Computed values

A Si substitutional on As (SiAs) (next to 1 B) in monoclinic In3B2P2As3 (Cm) (site fraction 1/9) was studied in HSE06, where its substitution energy equals 1.1 eV. A Hf substitutional on Sc (HfSc) in tetragonal Au2RhSc (I4/mmm) (site fraction 1/9) was studied in PBEsol, where its substitution energy equals -0.2 eV. Within r²SCAN, a Zn substitutional on Bi (ZnBi) in R-phase FeBiO3 (site fraction 1/6) is found to have a substitution energy of 1.2 eV. A Ni substitutional on Ir (NiIr) (site 3 of 3) in orthorhombic Ir5Ca2B4 (Fmmm) (site fraction 1/15) was studied in PBEsol, where its substitution energy equals 0.6 eV. Pb substituting for In (site 2 of 2) in Y9In3N2 (P-3m1) (1 in 6) was studied in SCAN+rVV10 (remark: doubtful: it includes the strain energy of another functional's geometry), where its substitution energy equals 0.0 eV. Within PET-OMat-S (machine-learned potential), Cd substituting for Pt in L12 CrPt3 (Pm-3m) (1 in 24) is found to have a substitution energy of 0.4 eV. Within PBEsol, Lu substituting for Sn in L12 Pt3Sn (Pm-3m) (1 in 8) is found to have a substitution energy of -2.6 eV. Within PBEsol, a Mn substitutional on Hg (MnHg) in metacinnabar (HgS) (site fraction 1/16) is found to have a substitution energy of -0.5 eV. Within r²SCAN, a Sn substitutional on P (SnP) (next to 1 Al and 3 In) in monoclinic ordered In0.75Al0.25P0.5Sb0.5 (Pm) (site fraction 1/8) is found to have a substitution energy of 1.6 eV. Ce substituting for W in 2H-WTe2 (P63/mmc) (1 in 8) was studied in r2SCAN+rVV10, where its substitution energy equals -1.0 eV. A Zn substitutional on In (ZnIn) in rhombohedral FeInB2O6 (R-3) (site fraction 1/4) was studied in r²SCAN (remark: not the ground state), where its substitution energy equals 2.4 eV. Within optPBE-vdW, As substituting for S (site 3 of 3) in Hf2PtS6 (P-3m1) (1 in 24) is found to have a substitution energy of 2.9 eV. Li substituting for Pd (8-fold site) in Sr2CaPd3Sb4 (C222) (1 in 9) was studied in MACE-MPA-0 (machine-learned potential), where its substitution energy equals -0.2 eV. A Hg substitutional on Al (HgAl) in trigonal Al2Ir3Mn (P-3m1) (site fraction 1/12) was studied in HSE06 (remark: doubtful: it includes the strain energy of another functional's geometry), where its substitution energy equals 4.1 eV. An As substitutional on Se (AsSe) in orthorhombic HgCd2S2Se (Imm2) (site fraction 1/5) was studied in LDA (remark: doubtful: it includes the strain energy of another functional's geometry), where its substitution energy equals 1.8 eV. Within LDA, S substituting for P (site 1 of 2) in In3NPAs (Cm) (1 in 6) (remark: doubtful: it includes the strain energy of another functional's geometry) is found to have a substitution energy of -0.6 eV.